Inᵢ migration in CHf in Fm3̄m was studied in r2SCAN, where its Bader charge of In (in the lowest state) equals -0.32 e, its magnetic moment of In (in the lowest state) equals 0 μB, its relaxation volume (in the lowest state) equals 25.1 Å³, its shortest In-C distance (in the lowest state) equals 2.22 Å and its shortest In-Hf distance (in the lowest state) equals 2.57 Å. A C atom (bonded to O and Cr, and to Si and Ni of the surface) of intact adsorbed Cr(CO)6 on pristine NiSi(010) in the Pnma setting with b as the smallest lattice parameter (adsorption density 0.89 nm⁻²) was studied in RPBE ΔSCF on r2SCAN+rVV10 geometries (remark: not checked against measurements; the thin slab distorts; the surface is metastable, as it has a lower form; at best metastable, as a reacted form is lower), where its core-level C 1s binding-energy shift (relative to C bonded to O and Cr in gaseous Cr(CO)6, after adding the adsorbate-free surface's work function) equals -4.28 eV.